Crystal & Symmetry & Functional & Volume per atom [Å^3/atom] \\
\hline
Cs2AgAlAs2 & Ibam & r2SCAN+rVV10 & 28.6 \\